DFT results

- Pm-3m ScAl3(111) on P63/mmc Ti3Al(0001): r²SCAN+rVV10 work of separation 3.67 J/m², shortest distance across 2.76 Å, contact potential 0.03 eV